[DFT-HSE06] Li2MnCrO4 (C2/m): computed minimum direct band gap = 2.77 eV
[OFR2] BeNi4Co (#123): heat of formation = -0.15 eV atom⁻¹
[r²SCAN+D4] HgAs2 (P-3m1), (0001) surface: surface energy per unit area = 0.16 J/m²
[DFT-r2SCAN] Pr2O5C (#42), (111) slab: surface energy per unit area = 0.91 J/m²